Simulation summary

Crystal & Symmetry & Functional & Result \\
\hline
Ga2Ir2Ca3 & Pbcm, No. 57 & r2SCAN & Ir 5d electron count per atom (filled states) 8.4; iridium 5d band centre (filled states only, Fermi level at zero) -2.20 eV; Ga 4s electron count per atom (filled states) 1.5; gallium 4s band centre (filled states only, Fermi level at zero) -6.53 eV; Ga 4p electron count per atom (filled states) 2.7; gallium 4p band centre (filled states only, Fermi level at zero) -2.43 eV \\
yttrium hypocarbide & Fd-3m, No. 227 & r2SCAN & Y 4d electron count per atom (filled states) 1.9; C 2p electron count per atom (filled states) 3.4; carbon 2p band centre (filled states only, Fermi level at zero) -2.06 eV \\
Mn2Ti3SbP6O24 & R3, No. 146 & r²SCAN+U & Mn 3d electron count per atom (filled states) 5.1; band center ε_3d − E_VBM of occupied Mn states -3.70 eV; Ti 3d electron count per atom (filled states) 1.9; band center ε_3d − E_VBM of occupied Ti states -5.29 eV; Sb 5s electron count per atom (filled states) 1.8; band center ε_5s − E_VBM of occupied Sb states -6.67 eV \\
Al2IrCoFe2Hf2 & P-4m2, No. 115 & r2SCAN & Hf 5d electron count per atom (filled states) 3.2; band center ε_5d − E_VBM of occupied Hf states -2.91 eV; Fe 3d electron count per atom (filled states) 7.0; band center ε_3d − E_VBM of occupied Fe states -1.35 eV; Co 3d electron count per atom (filled states) 7.9; band center ε_3d − E_VBM of occupied Co states -1.95 eV \\
C28H46Pb & P-1, No. 2 & r²SCAN+rVV10 & H 1s electron count per atom (filled states) 0.7; band center ε_1s − E_VBM of occupied H states -5.42 eV \\
Zn7Pd2Sc3 & R-3m, No. 166 & r2SCAN & Sc 3d electron count per atom (filled states) 2.0; scandium 3d band centre (filled states only, Fermi level at zero) -1.63 eV; Pd 4d electron count per atom (filled states) 9.5; palladium 4d band centre (filled states only, Fermi level at zero) -3.18 eV; Zn 3d electron count per atom (filled states) 10; zinc 3d band centre (filled states only, Fermi level at zero) -7.48 eV \\
Hf2GaN & P63/mmc & r2SCAN & Hf 5d electron count per atom (filled states) 2.8; hafnium 5d band centre (filled states only, Fermi level at zero) -3.23 eV; Ga 4s electron count per atom (filled states) 1.1; gallium 4s band centre (filled states only, Fermi level at zero) -6.55 eV; Ga 4p electron count per atom (filled states) 2.2; gallium 4p band centre (filled states only, Fermi level at zero) -2.89 eV \\
Cr6CN3 & P1, No. 1 & r2SCAN & Cr 3d electron count per atom (filled states) 4.7; chromium 3d band centre (filled states only, Fermi level at zero) -2.89 eV; C 2p electron count per atom (filled states) 3.4; carbon 2p band centre (filled states only, Fermi level at zero) -4.42 eV; N 2p electron count per atom (filled states) 4.2; nitrogen 2p band centre (filled states only, Fermi level at zero) -5.76 eV \\
Fr5Br4Cl & Immm, No. 71 & r²SCAN+rVV10 & Br 4p electron count per atom (filled states) 5.8; band center ε_4p − E_VBM of occupied Br states -0.33 eV; Cl 3p electron count per atom (filled states) 5.8; band center ε_3p − E_VBM of occupied Cl states -0.65 eV \\
TiCu8Zn2 & C2/m & r2SCAN & Ti 3d electron count per atom (filled states) 3.1; titanium 3d band centre (filled states only, Fermi level at zero) -2.35 eV; Cu 3d electron count per atom (filled states) 9.8; copper 3d band centre (filled states only, Fermi level at zero) -3.41 eV; Zn 3d electron count per atom (filled states) 10; zinc 3d band centre (filled states only, Fermi level at zero) -7.79 eV \\
CrRh4ZnGa2 & P4/mmm & r2SCAN & Cr 3d electron count per atom (filled states) 4.8; chromium 3d band centre (filled states only, Fermi level at zero) -2.30 eV; Rh 4d electron count per atom (filled states) 8.5; rhodium 4d band centre (filled states only, Fermi level at zero) -2.90 eV; Zn 3d electron count per atom (filled states) 10; zinc 3d band centre (filled states only, Fermi level at zero) -7.38 eV \\
Pd2MgRb2O6 & C2/m, No. 12 & r2SCAN & Rb 4p electron count per atom (filled states) 5.9; band center ε_4p − E_VBM of occupied Rb states -10.12 eV; Pd 4d electron count per atom (filled states) 7.9; band center ε_4d − E_VBM of occupied Pd states -3.34 eV; O 2p electron count per atom (filled states) 5.0; band center ε_2p − E_VBM of occupied O states -2.47 eV \\